Calculated properties

According to transition-state theory on r²SCAN+rVV10, the reaction [C6H5N]H* + Rh(acac)3 → [C6H5N]Rh(acac)2* + Hacac (Rh(acac)3 = tris(acetylacetonato)rhodium) at a full inhibitor layer of aniline (bound by aniline → C6H6N* + ½ H2; 1.9 per nm²) on bare Ru(0001) slab (supercell area 1.57 nm², p_gas = 10 Pa) (remark: not checked against measurements; the top may be a constrained point on the way into the layer; with estimated vibrations) has a log10 of the net rate per site in s⁻¹, ignoring competing reactions (150 °C) of -9.5, a log10 of the net rate per site in s⁻¹, ignoring competing reactions (250 °C) of -8.8 and a log10 of the net rate per site in s⁻¹, ignoring competing reactions (350 °C) of -8.3.
At the transition-state theory on HSE06-D3(BJ)//r²SCAN+rVV10 level, the reaction Ru(dmbd)(CO)3 → Ru(dmbd)(CO)2* + CO (Ru(dmbd)(CO)3 = tricarbonyl(2,3-dimethylbutadiene)ruthenium) on (0001) surface of β-Si3N4 bearing 6.0 Si-H bonds and 6.0 NH groups per square nanometer (supercell area 1.50 nm², p_gas = 10 Pa) (remark: r2SCAN+rVV10 missed its lab check on sticking probabilities) shows a log10 of the net rate per site in s⁻¹, ignoring competing reactions (150 °C) of -17.3, a log10 of the net rate per site in s⁻¹, ignoring competing reactions (250 °C) of -14.0, a log10 of the net rate per site in s⁻¹, ignoring competing reactions (350 °C) of -11.7 and a log10 of the net rate per site in s⁻¹, ignoring competing reactions (450 °C) of -10.1.
At the transition-state theory on optB88-vdW//r²SCAN+rVV10 level, the reaction MoCl5 → MoCl4* + Cl* at a full inhibitor layer of butanal (bound by butanal → C4H7O* + ½ H2; 6.1 per nm²) on bare Co(0001) slab (supercell area 1.47 nm², p_gas = 10 Pa) (remark: not checked against measurements; a product has no bond to the surface, and might desorb; an unconfirmed saddle; the adsorbed precursor is ionized, so this holds only at about one per cell; the inhibitors move aside, over an unknown barrier; the product can fall back, so it assumes a further step that takes 1 s; with estimated vibrations) shows a log10 of the net rate per site in s⁻¹, ignoring competing reactions (250 °C) of -14.0, a log10 of the net rate per site in s⁻¹, ignoring competing reactions (400 °C) of -11.1 and a log10 of the net rate per site in s⁻¹, ignoring competing reactions (550 °C) of -9.4.
According to transition-state theory on r²SCAN+rVV10, the reaction MoO2Br* + H2 → MoHOBr(OH)* on disordered RuO2 layer on Ru(0001), with 3.8 OH per nm² (a model of ruthenium's native oxide), carrying the product of O-H* + MoO2Br2 → O-MoO2Br* + HBr (supercell area 1.57 nm², p_gas = 10 Pa) (remark: not checked against measurements; one patch of a glass that a learned potential made; the product can fall back, so it assumes a further step that takes 1 s; with estimated vibrations) has a log10 of the net rate per site in s⁻¹, ignoring competing reactions (150 °C) of -15.2, a log10 of the net rate per site in s⁻¹, ignoring competing reactions (250 °C) of -14.5, a log10 of the net rate per site in s⁻¹, ignoring competing reactions (350 °C) of -14.1 and a log10 of the net rate per site in s⁻¹, ignoring competing reactions (450 °C) of -13.8.
At the transition-state theory on rev-vdW-DF2//r²SCAN+rVV10 level, the reaction C8H10N* + H2 → PhNMe2 + H* at a full inhibitor layer of N,N-dimethylaniline (bound by PhNMe2 → C8H10N* + ½ H2; 2.2 per nm²) on pristine (100) surface of TiN (supercell area 1.78 nm², p_gas = 10 Pa) (remark: r2SCAN+rVV10 missed its lab check on layers' densities and losses) shows a log10 of the net rate per site in s⁻¹, ignoring competing reactions (150 °C) of -5.7, a log10 of the net rate per site in s⁻¹, ignoring competing reactions (250 °C) of -4.1, a log10 of the net rate per site in s⁻¹, ignoring competing reactions (350 °C) of -3.1 and a log10 of the net rate per site in s⁻¹, ignoring competing reactions (450 °C) of -2.3.
At the transition-state theory on rev-vdW-DF2//r²SCAN+rVV10 level, the reaction O-[C3H9Si]* + MoO2Cl2 → O-MoO2Cl* + [C3H9Si]Cl at a full inhibitor layer of (dimethylamino)trimethylsilane (bound by SiMe3(NMe2) + H* → SiC3H9* + C2H7N; 3.1 per nm²) on hydroxylated m-HfO2(-111) (2.3 terminal OH/nm², 2.3 bridging OH/nm²) (supercell area 1.31 nm², p_gas = 10 Pa) (remark: not checked against measurements; an unconfirmed saddle; with estimated vibrations) shows a log10 of the net rate per site in s⁻¹, ignoring competing reactions (250 °C) of -9.2, a log10 of the net rate per site in s⁻¹, ignoring competing reactions (400 °C) of -7.5 and a log10 of the net rate per site in s⁻¹, ignoring competing reactions (550 °C) of -6.5.
At the transition-state theory on rev-vdW-DF2//r²SCAN+rVV10 level, the reaction Si-H* + RuO4 → Si-(RuO4·H)* on (2×1)-reconstructed Si(100) with each dimer capped by one NH2 and one H (NH2 groups all on the same side of the row) (supercell area 1.18 nm², p_gas = 10 Pa) (remark: this method missed its lab check on sticking probabilities; a lower path may exist; a lower, reacted state exists; an electron probably moves on adsorption) shows a log10 of the net rate per site in s⁻¹, ignoring competing reactions (150 °C) of 4.3, a log10 of the net rate per site in s⁻¹, ignoring competing reactions (250 °C) of 4.3, a log10 of the net rate per site in s⁻¹, ignoring competing reactions (350 °C) of 4.2 and a log10 of the net rate per site in s⁻¹, ignoring competing reactions (450 °C) of 4.1.
At the transition-state theory on HSE06-D3(BJ)//r²SCAN+rVV10 level, the reaction Ru(EtCp)2 → C14H17Ru* + H* (by C-H scission, and then H2O leaves to the gas; Ru(EtCp)2 = bis(ethylcyclopentadienyl)ruthenium) at a full inhibitor layer of (dimethylamino)trimethylsilane (bound by SiMe3(NMe2) + H* → SiC3H9* + C2H7N; 2.8 per nm²), less one molecule per cell, on wurtzite-structure (B4) CoO(0001) with 5.7 bridging OH per nm², standing in for the native oxide of cobalt (supercell area 1.40 nm², p_gas = 10 Pa) (remark: not checked against measurements; with estimated vibrations) shows a log10 of the net rate per site in s⁻¹, ignoring competing reactions (150 °C) of -0.7, a log10 of the net rate per site in s⁻¹, ignoring competing reactions (250 °C) of -0.3 and a log10 of the net rate per site in s⁻¹, ignoring competing reactions (350 °C) of -0.4.
At the transition-state theory on HSE06-D3(BJ)//r²SCAN+rVV10 level, the reaction O-H* + Mo(PhEt)2 → O-Mo(PhEt)(PhEt·H)* (Mo(PhEt)2 = bis(ethylbenzene)molybdenum) on OH-terminated α-cristobalite SiO2(101) (single silanols, 4.9 OH/nm²) (supercell area 1.63 nm², p_gas = 10 Pa) (remark: r2SCAN+rVV10 missed its lab check on sticking probabilities; a lower path may exist; the product can fall back, so it assumes a further step that takes 1 s) shows a log10 of the net rate per site in s⁻¹, ignoring competing reactions (150 °C) of -10.8, a log10 of the net rate per site in s⁻¹, ignoring competing reactions (250 °C) of -11.7, a log10 of the net rate per site in s⁻¹, ignoring competing reactions (350 °C) of -12.4 and a log10 of the net rate per site in s⁻¹, ignoring competing reactions (450 °C) of -12.8.
According to transition-state theory on optB88-vdW//r²SCAN+rVV10, the reaction SiMe3(NMe2) → SiMe3* + NMe2* (SiMe3(NMe2) = (dimethylamino)trimethylsilane) on bare β-Mo2N(001) (1.44 nm² cell, gas at 10 Pa) (remark: r2SCAN+rVV10 missed its lab check on sticking probabilities; its electronic state is in doubt; r2SCAN+rVV10's magnetism here may be an artefact; the path was followed in a higher electronic state; the product can fall back, so it assumes a further step that takes 1 s; the slab has a lower form; with estimated vibrations) has a log10 of the net rate per site in s⁻¹, ignoring competing reactions (150 °C) of -2.3, a log10 of the net rate per site in s⁻¹, ignoring competing reactions (250 °C) of -4.2, a log10 of the net rate per site in s⁻¹, ignoring competing reactions (350 °C) of -6.1 and a log10 of the net rate per site in s⁻¹, ignoring competing reactions (450 °C) of -7.5.
According to transition-state theory on optB88-vdW//r²SCAN+rVV10, the reaction C2F3O* + H2 → C2HF3O + H* at a full inhibitor layer of CF3COOH (bound by CF3COOH → C2OF3* + O* + ½ H2; 3.4 per nm²) on bare W(110) slab (supercell area 1.48 nm², p_gas = 10 Pa) (remark: r2SCAN+rVV10 missed its lab check on layers' densities and losses; the loss may only thin the layer) has a log10 of the net rate per site in s⁻¹, ignoring competing reactions (150 °C) of -13.1, a log10 of the net rate per site in s⁻¹, ignoring competing reactions (250 °C) of -8.4, a log10 of the net rate per site in s⁻¹, ignoring competing reactions (350 °C) of -5.8 and a log10 of the net rate per site in s⁻¹, ignoring competing reactions (450 °C) of -3.9.
According to transition-state theory on r²SCAN+rVV10, the reaction Mo(PhEt)* + H2 → MoH(PhEt·H)* on AlN(0001), with NH2 on three in four of the top Al atoms and NH3 on the rest, carrying the product of Mo(PhEt)2 → Mo(PhEt)* + PhEt (1.00 nm² cell, gas at 10 Pa) (remark: not checked against measurements; a higher saddle may lie on the way; a lower path may exist; its electronic state is in doubt; the adsorbed and transition states count from slightly different forms of the surface; the path runs on past a lower product; the polar slab has an unscreened field; the precursor's own reaction is doubtful; the product can fall back, so it assumes a further step that takes 1 s; the reference surface relaxed to a lower form; with estimated vibrations) has a log10 of the net rate per site in s⁻¹, ignoring competing reactions (150 °C) of -18.0, a log10 of the net rate per site in s⁻¹, ignoring competing reactions (250 °C) of -16.5, a log10 of the net rate per site in s⁻¹, ignoring competing reactions (350 °C) of -15.5 and a log10 of the net rate per site in s⁻¹, ignoring competing reactions (450 °C) of -14.7.
According to transition-state theory on HSE06-D3(BJ)//r²SCAN+rVV10, the reaction O-H* + Ru(dmbd)(CO)3 → O-Ru(CO)3(dmbd·H)* (Ru(dmbd)(CO)3 = tricarbonyl(2,3-dimethylbutadiene)ruthenium) on a-InGaZnO4 (6.9 OH/nm²) (supercell area 1.16 nm², p_gas = 10 Pa) (remark: r2SCAN+rVV10 missed its lab check on sticking probabilities; a lower path may exist; one patch of a glass that a learned potential made; the product can fall back, so it assumes a further step that takes 1 s; the slab has a lower form; with estimated vibrations) has a log10 of the net rate per site in s⁻¹, ignoring competing reactions (150 °C) of -19.3, a log10 of the net rate per site in s⁻¹, ignoring competing reactions (250 °C) of -18.6, a log10 of the net rate per site in s⁻¹, ignoring competing reactions (350 °C) of -18.1 and a log10 of the net rate per site in s⁻¹, ignoring competing reactions (450 °C) of -17.7.
According to transition-state theory on rev-vdW-DF2//r²SCAN+rVV10, the reaction O-H* + Ru(EtCp)(NC4H4) → O-Ru(NC4H4)* + EtCpH (Ru(EtCp)(NC4H4) = (ethylcyclopentadienyl)(pyrrolyl)ruthenium) on a-MoO3 surface (4.1 OH nm⁻²) representing the native oxide of molybdenum (supercell area 1.46 nm², p_gas = 10 Pa) (remark: this method missed its lab check on sticking probabilities; one patch of a glass that a learned potential made) has a log10 of the net rate per site in s⁻¹, ignoring competing reactions (150 °C) of -6.5, a log10 of the net rate per site in s⁻¹, ignoring competing reactions (250 °C) of -4.4, a log10 of the net rate per site in s⁻¹, ignoring competing reactions (350 °C) of -3.8 and a log10 of the net rate per site in s⁻¹, ignoring competing reactions (450 °C) of -3.5.
According to transition-state theory on rev-vdW-DF2//r²SCAN+rVV10, the reaction Si3H8 → SiH(SiH3)2* + H* (opening one of the surface's Si-Ge bonds) on hydrogen-passivated Si0.5Ge0.5(100)-(2×1) surface with a single H on every dimer atom (supercell area 1.22 nm², p_gas = 10 Pa) (remark: this method missed its lab check on sticking probabilities; one random arrangement of the alloy; with estimated vibrations) has a log10 of the net rate per site in s⁻¹, ignoring competing reactions (150 °C) of -17.2, a log10 of the net rate per site in s⁻¹, ignoring competing reactions (250 °C) of -13.9, a log10 of the net rate per site in s⁻¹, ignoring competing reactions (350 °C) of -11.5 and a log10 of the net rate per site in s⁻¹, ignoring competing reactions (450 °C) of -10.1.
According to transition-state theory on r²SCAN+rVV10, the reaction [C2H3O2]* + MoO2(acac)2 → acac* + [C2H3O2]MoO2(acac)* (MoO2(acac)2 = bis(acetylacetonato)dioxomolybdenum) at a full inhibitor layer of acetic acid (bound by AcOH + OH* → C2H3O2* + H2O; 5.4 per nm²) on a-Al2O3 (7.2 OH/nm²) (supercell area 1.11 nm², p_gas = 10 Pa) (remark: not checked against measurements; a higher saddle may lie on the way; crowded by its periodic images; from a constrained structure, not a true saddle; one patch of a glass that a learned potential made; the product can fall back, so it assumes a further step that takes 1 s; the reference layer relaxed to a lower form; the slab has a lower form; with estimated vibrations) has a log10 of the net rate per site in s⁻¹, ignoring competing reactions (150 °C) of -26.2, a log10 of the net rate per site in s⁻¹, ignoring competing reactions (250 °C) of -22.1 and a log10 of the net rate per site in s⁻¹, ignoring competing reactions (350 °C) of -20.7.